novgorodovaite (CaCH2O3Cl) by HSE06@PBE → calculated E_g^dir 5.402 eV
CaF2 (Pnma) by PBE+D3(BJ) → calculated E_g^dir 7.706 eV; vs experiment: CaF2 (fluorite, Fm-3m): smallest direct gap 11.7 eV (single crystal, Γ15-Γ1 interband transition, above exciton peak, reflection spectra)
AlGaInAs3 (No. 44) by GW (G0W0@PBE) → calculated E_g^dir 1.260 eV
Al2AsSb (P-4m2), -1% uniaxial strain along [100] by GW (G0W0@PBEsol) → calculated E_g^dir 1.225 eV
ordered Mg0.25Zn0.75S0.75Se0.25 (No. 160) by PBE+D3(BJ) → calculated E_g^dir 1.674 eV
ordered PbZr0.5Ti0.5O3 (No. 99) by LDA+U (remark: doubtful: it relaxed to a cell whose proportions differ from the given one's by over 8%) → calculated E_g^dir 2.223 eV
ordered AlTe0.5Se0.5 (No. 186) by r2SCAN+D3(BJ) → calculated E_g^dir 1.842 eV
bismuth tungsten oxide (No. 64) by GGA-PBEsol → calculated E_g^dir 0.850 eV
ScPS2Te2 (C2) by LDA → calculated E_g^dir 0.265 eV
ordered Ca0.5Sr0.5Hf0.5Ti0.5O3 (No. 25) by HSE → calculated E_g^dir 4.540 eV
alpha-CsPbI3 (Pm-3m) by GW (G0W0@PBE) → calculated E_g^dir 2.164 eV
GaBNAs (No. 187) by HSE06@PBE → calculated E_g^dir 1.076 eV
GeSiO4 (P21/c), +0.5% uniaxial strain along [010] by GGA-PBEsol → calculated E_g^dir 2.985 eV
CO2 (P42/mnm) by HSE06@PBE → calculated E_g^dir 2.509 eV
ordered AlP0.5Sb0.5 (No. 156) by GGA-PBEsol → calculated E_g^dir 0.264 eV
ordered AlP0.5As0.25Sb0.25 (No. 25) by HSE06@PBE → calculated E_g^dir 1.304 eV